First-principles data

DFT-r2SCAN run on Dy5Tl3 (I4/mcm) (remark: 4f moments left out) finished: net spin moment = 0.00 μB/atom
r²SCAN+rVV10 run on BaCdPF (#129) finished: net spin moment = 0.00 μB/atom
r²SCAN+rVV10 run on Na3SnSb3 (Cm) finished: net spin moment = 0.00 μB/atom
DFT-r2SCAN run on MnAs2O6 (#162) finished: net spin moment = 0.00 μB/atom
r²SCANh run on Ca16Sn15AsO48 (#2) (remark: the magnetic order is undecided) finished: net spin moment = 0.01 μB/atom
DFT-r2SCAN run on Ca5Ac2 (#139) finished: net spin moment = 0.00 μB/atom
PBE0 run on Y15FeO16(O2)8 (#8) (remark: the magnetic order is undecided) finished: net spin moment = 0.10 μB/atom
DFT-r2SCAN run on ZrW15C16 (Fmm2) finished: net spin moment = 0.00 μB/atom
DFT-r2SCAN run on La3Mn4Sn4 (#71) finished: net spin moment = 0.00 μB/atom
DFT-r2SCAN run on AgZn2InS4 (#121) finished: net spin moment = 0.00 μB/atom
DFT-r2SCAN run on W3NiB3 (Cmcm) finished: net spin moment = 0.00 μB/atom
r²SCAN+rVV10 run on Cu2MgSnSe4 (#121) finished: net spin moment = 0.00 μB/atom